{"formula": "Tl3AsO3", "sg": "R3m, no. 160", "xc": "TPSS", "effective mass of electrons [m0]": 0.57}
{"formula": "Pb2SSe", "case": "two-dimensional crystal", "xc": "LAK", "calculated band gap [eV]": 2.15}